First-principles data

compound  space group  theory  result
BaPd(SO4)2  C2/m, no. 12  r²SCAN  field gradient Vzz (Ba) -8.20 ×10²¹ V/m²; field gradient's asymmetry (Ba) 0.13; quadrupole coupling size (Ba) 46.8 MHz; highest NQR line (Ba) 23.5 MHz; field gradient Vzz (S) -2.73 ×10²¹ V/m²; field gradient's asymmetry (S) 0.56
Sr2InNbO6  C2/m  r²SCAN  shear modulus 70.1 GPa; Young's modulus 183 GPa; Poisson ratio 0.31; density 5.91 g/cm³; hydrostatic bulk modulus 158 GPa; universal anisotropy index 0.26
ZrNi2Pt  P4/mmm  r²SCAN  calculated band gap with spin-orbit coupling 0.00 eV
Fe2Rh2Pt5  Fmmm, no. 69  r²SCAN  magnetisation 0.88 T; spin polarisation at Fermi level -11 %